DFT results

1. GdScO3 (Pnma), (100) surface, 5.8 Å film: GGA-PBE net spin moment 1.40 μB per atom
2. CrMoB4 (Immm): GGA-PBEsol net spin moment 0.24 μB per atom
3. diiron arsenide (P4/nmm), (001)-oriented surface, 5.8 Å thick film: r²SCAN net spin moment 1.75 μB per atom
4. Fe2Co2Ni (C2/m), (001)-oriented surface, 16.4 Å thick film: vdW-DF-C09 net spin moment 1.87 μB per atom
5. MnCoPdNi (Pmm2), (110)-oriented surface, 6.3 Å thick film: GGA-PBE net spin moment 1.65 μB per atom
6. Co2Sb (P4/nmm), (100)-oriented surface, 9.3 Å thick film: LDA net spin moment 0.61 μB per atom
7. CdI2-type cobalt dioxide, free-standing 2D crystal, 4-layer: LDA (VWN) net spin moment 0.24 μB per atom
8. half-Heusler NiMnSb (F-43m), (110)-oriented surface, 6.3 Å thick film: GGA-PBEsol net spin moment 1.34 μB per atom
9. Fe2CoPd (P4/mmm): revPBE net spin moment 1.92 μB per atom
10. nickel, (0001) slab, with a thickness of about 10 Å: LDA net spin moment 0.62 μB per atom
11. TiAuAg2 (P4/mmm), (110)-oriented surface, 4.8 Å thick film: GGA-PBEsol net spin moment 0.35 μB per atom
12. Cu3Au-type MnNi3: LDA net spin moment 1.01 μB per atom [experimental value: saturation moment per atom = 1.1 μB (Cu3Au type, 0 K, ordered)]
13. CrMn2O6 (Cmce), free-standing 2D crystal, 1L: LDA+U net spin moment 0.89 μB per atom
14. fct CoPt, (110)-oriented surface, 9.4 Å thick film: GGA-PBEsol net spin moment 1.16 μB per atom
15. Mn2P2As3BrCl2 (Cm): GGA-PBE net spin moment 0.86 μB per atom
16. MnZnS2, (110) film, about 7 Å thick ({100} on the underlying cubic axes), with Ba for the outermost Mn: HSE net spin moment 0.38 μB per atom
17. chromium phosphide, (001) slab, approx. thickness 9 Å, Sb instead of the outermost P: GGA-PBEsol net spin moment 0.47 μB per atom
18. VAu4 (I4/m), (110)-oriented surface, 4.6 Å thick film: GGA-PBE net spin moment 0.47 μB per atom
19. lithium iron arsenide (P4/nmm), (100)-oriented surface, 7.6 Å thick film: r²SCAN net spin moment 0.80 μB per atom
20. WCo (P-6m2), (11-20) surface, 4.0 Å film: GGA-PBE net spin moment 0.69 μB per atom
21. Fe2HfO4 (Fd-3m): LDA net spin moment 1.14 μB per atom
22. Fe2PtPd (Pmmm), (110)-oriented surface, 6.5 Å thick film: GGA-PBEsol net spin moment 1.72 μB per atom
23. L12 PtFe3 (Pm-3m), (111)-oriented surface, 4.3 Å thick film: GGA-PBEsol net spin moment 2.35 μB per atom
24. CoFe (Cmmm), (100)-oriented surface, 8.3 Å thick film: LDA net spin moment 2.15 μB per atom